Simulation summary

Compound  Space group  System  Method  Result
YSnSbO6  P21/c  -  DFT-HSE06  calculated band gap 3.32 eV
LaLuSe3  #62  -  DFT-r2SCAN  calculated minimum direct band gap 2.21 eV
Li3Zn2SbO6  #12  carriers: electrons  a thermal average over PBEsol's bands (fitted to HSE06's)  electron conductivity mass m*_c from the HSE06 band structure 0.430 m₀
ZnNH  P4/nmm  -  rev-vdW-DF2  E_compound − E_competing phases 66 meV per atom